Computed values

Mg4Te3Se (P-43m) was studied in LDA, where its alloy formation enthalpy from the F-43m parent compounds MgTe and MgSe equals 12.11 meV/atom.